Calculations on Cs2KNaOAt2 (Immm, no. 71) with AM05 (remark: doubtful: it includes the strain energy of another functional's geometry) yield a mixing energy relative to Cs2Na2OAt2 and Cs2K2OAt2 in the I4/mmm structure of -2.727 meV/atom.